Task: estimate the r2SCAN+rVV10 result for Se substituting for S (site 4 of 4) in 6R-TaS2 (space group R3m) (1 in 16).
Answer: electronic density of states near the Fermi level (within about 0.4 eV) 0.461 states/eV per atom

Q: What does DFT (PBE) give for a neutral vacant titanium site (Va_Ti) (site 1 of 2) in ordered Zr₀.₄Ti₀.₆N (space group #166) (40-atom host supercell)?
A: The electronic density of states near the Fermi level (within about 0.4 eV) is 0.364 states/eV per atom.

Q: What does DFT (PBEsol) give for a neutral vacant phosphorus site (Va_P) in As₂In₄NP (space group #160) (32-atom host supercell)?
A: The electronic density of states near the Fermi level (within about 0.4 eV) is 0.160 states/eV per atom.

Q: What does DFT (PBEsol) give for substitutional niobium on the rhenium site (Nb_Re) in O₃Re (space group #182) (doped with 25% niobium and biaxially strained by +1.5% in the (0001) plane)?
A: The electronic density of states near the Fermi level (within about 0.4 eV) is 0.247 states/eV per atom.